* gas-phase ligand-exchange reaction GeCl4 + Zn(C2H5)2 → GeCl3CH2CH3 + Zn(C2H5)Cl: transition-state theory with Eckart tunneling on ωB97M-V//ωB97X-D3(BJ) (remark: not checked against measurements) log₁₀ of the rate coefficient in cm³ molecule⁻¹ s⁻¹ at 100 °C in the high-pressure limit -24.6, log₁₀ of the rate coefficient in cm³ molecule⁻¹ s⁻¹ at 200 °C in the high-pressure limit -22.7, log₁₀ of the rate coefficient in cm³ molecule⁻¹ s⁻¹ at 300 °C in the high-pressure limit -21.4, log₁₀ of the rate coefficient in cm³ molecule⁻¹ s⁻¹ at 400 °C in the high-pressure limit -20.5
* ruthenium metal (space group P6_3/mmc), freestanding (10-10) thin film (t = 0.7 nm), atomic layers: 6, termination: Ru (both surfaces), as-cut outer layer spacing: 0.78 Å: RPBE on rescaled r2SCAN geometries (remark: not checked against measurements) energy per atom relative to the bulk crystal at 0 K 0.662 eV atom⁻¹, (E − E_bulk)/A at 0 K (A the nominal surface area) 2.70 J/m2
* Ti-alloyed polar Pca2₁ Hf0.5Zr0.5O2 with Ti on 6.25% of cation sites, (111) layer under equibiaxial strain of -1%, one Hf15Zr15Ti2O64 special quasi-random cell, domain-wall-free switching with interchange of spacer and polar sublayers: HSE06 on r2SCAN+rVV10 geometries (remark: another path to the same state is lower) calculated bandgap energy (at the transition state) 5.11 eV
* α-cristobalite SiO2(101) with 4.9 single Si-OH groups per nm², reaction O-AlMe(OiPr)* + O → O-AlMe(OCMe2)* + OH (hydrogen abstraction by a radical; following O-H* + AlMe2(OiPr) → O-AlMe(OiPr)* + CH4; the grafted Al is bonded to one O and one OH of the surface), 1.63 nm² surface cell: rev-vdW-DF2//r2SCAN+rVV10 (remark: not checked against measurements) overall reaction energy, from separated reactants to separated products -0.53 eV